Calculated properties

Task: estimate the transition-state theory on HSE06-D3(BJ)//r²SCAN+rVV10 result for the reaction O-Zr(NMe2)2(OH)* + H2O → O-Zr(NMe2)(OH)2* + HNMe2 (co-reactant's ligand exchange; following O-H* + Zr(NMe2)4 → O-Zr(NMe2)3* + HNMe2 and then O-Zr(NMe2)3* + H2O → O-Zr(NMe2)2(OH)* + HNMe2; the grafted Zr is bonded to one O and one OH of the surface) on α-cristobalite SiO2(101) with a single-silanol surface concentration of 4.9 × 10¹⁴ cm⁻² (simulation cell of area 1.63 nm²) (remark: r2SCAN+rVV10 missed its lab check on barriers; a barrierless path may exist; a lower path may exist).
Answer: log10(r/s⁻¹) per free site from the gas at 1 Torr and 300 °C 4.8, log10(r/s⁻¹) per free site from the gas at 1 Torr and 400 °C 4.4, log10 of the rate constant (s⁻¹) for reaction from the adsorbed state at 100 °C 8.6, log10 of the rate constant (s⁻¹) for reaction from the adsorbed state at 200 °C 9.5, log10 of the rate constant (s⁻¹) for reaction from the adsorbed state at 300 °C 10.1 and log10 of the rate constant (s⁻¹) for reaction from the adsorbed state at 400 °C 10.5